DFT results

LaCrCl<sub>2</sub>F<sub>4</sub> (I4/mmm, No. 139) by HSE06 (remark: doubtful: the cell and its end members may not have kept one structure) -> mixing enthalpy with respect to Fm-3m LaCrF<sub>6</sub> and Fm-3m LaCrCl<sub>6</sub> -8.646 meV per atom